1. InB2N3 (space group P3m1, No. 156), uniaxially strained by -3.6% along [0001]: PW91 CBM effective mass 0.46 m0